Simulation summary

formula & symmetry & method & calculated band gap with spin-orbit coupling [eV] \\
\hline
RhPbBa3O6 & R-3c & DFT-HSE06 & 0.00 \\